DFT results

We ran r2SCAN ΔSCF on r2SCAN+rVV10 geometries on a surface O atom (bonded to 3 Hf, and to O of the adsorbate; 3.1 Å below the adsorbate-free surface's top heavy atom) beside adsorbed atomic O on HfO₂(1̄11) (monoclinic, fluorinated, F coverage 18.3 nm⁻²) (coverage 0.76 per nm²) (remark: its lab check passed, but had no case like this; the surface is metastable, as it has a lower form; a bond of the surface opens; less sure, as electrons probably drifted into a level that the hole pulls down) and found that its O 1s BE (vs. E_vac of the adsorbate-free surface, one-point calibration to experiment) is 540.72 eV, its oxygen 1s core-electron binding energy shift (ΔCEBE) from the same level in the substrate is 2.88 eV and its final-state term of ΔE_B(O 1s) relative to the substrate peak is 0.09 eV.

When a surface O atom (bonded to Si, and to Mo of the adsorbate; 0.4 Å below the adsorbate-free surface's top heavy atom) beside the adsorbed product of the step O-H* + O-MoCl4* → (O)2MoCl3* + HCl (earlier: MoCl5 binds at O-H and loses Cl as HCl) on non-crystalline SiO₂ carrying 4.1 OH per nm² of surface (coverage 0.69 per nm²) is calculated with PBEsol ΔSCF on r2SCAN+rVV10 geometries (remark: its lab check passed, but had no case like this; one small patch, and a learned potential made the glass; the surface is metastable, as it has a lower form; the product may have lower forms), the O 1s BE (vs. E_vac of the adsorbate-free surface, one-point calibration to experiment) is 538.00 eV and the oxygen 1s core-electron binding energy shift (ΔCEBE) from the same level in the substrate is -0.16 eV.

When a surface O atom (bonded to H and 2 Zr, and to Zr of the adsorbate; level with the adsorbate-free surface's top heavy atom) beside the adsorbed product of the step O-H* + ZrCp(NMe2)3 → O-Zr(C5H5)(NMe2)2* + HNMe2 on monoclinic ZrO₂(001) hydroxylated to 7.5 bridged OH groups/nm² (coverage 0.93 per nm²) is calculated with HSE06 ΔSCF on r2SCAN+rVV10 geometries (remark: its lab check passed, but had no case like this; the product may have lower forms), the O 1s BE (vs. E_vac of the adsorbate-free surface, one-point calibration to experiment) is 537.02 eV and the oxygen 1s core-electron binding energy shift (ΔCEBE) from the same level in the substrate is 1.97 eV.